{"formula": "bare Mo(110)", "case": "surface Mo atom (bonded to H and 10 Mo; level with the adsorbate-free surface's top heavy atom; one of 2 alike) beside the adsorbed product of the step N2H4 → NHNH2* + H* (N2H4 dissociates at a bond to H), coverage 0.89 per nm²", "xc": "r2SCAN+rVV10", "remark": "the product may have lower forms", "internuclear distance of the molybdenum-hydrogen bond [angstrom]": 2.03, "lower end of the Mo–Mo bond-length range [angstrom]": 2.64, "largest bonded Mo–Mo distance [angstrom]": 3.14}
{"formula": "TiN(111), with a full layer of O in the places of the next N, and H on one O in three", "case": "Mo atom (bonded to H and 5 Cl, and to Ti of the surface) of intact adsorbed MoCl5, coverage 1.08 per nm²", "xc": "r2SCAN+rVV10", "remark": "an idealized termination; may be in another magnetic state; a bond of the surface opens", "internuclear distance of the molybdenum-hydrogen bond [angstrom]": 1.74, "minimum Mo–Cl bond length [angstrom]": 2.26, "distance from Mo to its farthest bonded Cl neighbor [angstrom]": 2.62, "r(Mo_ads–Ti_surf) [angstrom]": 3.08, "vertical position with respect to the top non-H surface atom prior to adsorption [angstrom]": 3.4}